Calculated properties

r2SCAN+U+rVV10 gives CuGeO3 (space group #62) a magnetization M of 0.00 μB/atom.
PBEsol+DMFT at 600 K with a fixed double counting gives MgCrRu2 (space group #225) (double counting: fixed, bands: pbesol, kelvin: 600) a spectral weight on magnetic ions normalised to the total at the poorer edge of the DMFT energy gap, assigned 0 if there is no gap or a broad band sets it of 0.00 %.
As measured, Cu2Te (phase not stated) has an optical gap of 1.08 eV. r2SCAN meta-GGA gives Cu2Te (space group P-3m1) a computed bandgap of 0.00 eV.
r2SCAN+rVV10 gives AgAu(OH)2 (space group #58) a magnetization M of 0.00 μB/atom.
r2SCAN meta-GGA gives Ti3Mn5Al (space group Ama2) (remark: the magnetic order is undecided) a largest site-resolved magnetic moment of 3.08 Bohr magnetons, a μ_0M_s of 0.34 T and an absolute DOS spin polarization at EF of 2 %.
r2SCAN meta-GGA predicts that CrGe3 (space group #51) has a largest site-resolved magnetic moment of 3.54 Bohr magnetons, a μ_0M_s of 0.00 T and an absolute DOS spin polarization at EF of 0.00 %.
r2SCAN meta-GGA gives Sc3O5 (space group C2/m) a magnetization M of 0.00 μB/atom.
r2SCAN meta-GGA gives Ga2MoO5 (space group #15) a mean atomic volume of 10.2 Å³/atom.
PBEsol+DMFT at 600 K with a fixed double counting gives Cr3TaSe8 (space group P63/mmc) (double counting: fixed, bands: pbesol, kelvin: 600) a spectral weight on magnetic ions normalised to the total at the poorer edge of the DMFT energy gap, assigned 0 if there is no gap or a broad band sets it of 0.00 %.
r2SCAN+rVV10 gives Na19Sm13Bi8O40 (space group #1) (remark: 4f moments left out) a magnetization M of 0.00 μB/atom.
r2SCAN+rVV10 gives SnSiO4 (space group I41/amd) a density ρ of 5.55 g/cm³, a decomposition energy ΔEd (compound minus competing phases) of 129 meV/atom and an energy of cohesion of 5.65 eV/atom.
r2SCAN meta-GGA predicts that Na2NiCoO4 (space group #10) has a K0 of 145 GPa.